Simulation summary

HSE gives the (11-20) face of BaPdInGa (R3m) (8.9 Å thick) a theoretical band gap of 0.00 eV.
HISS+SOC predicts that La2OS2 (Cmc21) has a theoretical band gap of 3.47 eV.
r²SCAN predicts that NiSbO4 (I41md) has a theoretical band gap of 0.00 eV.
HSE predicts that the (100) face of GeSiCSn (Pmm2) (9.0 Å thick) has a theoretical band gap of 0.00 eV.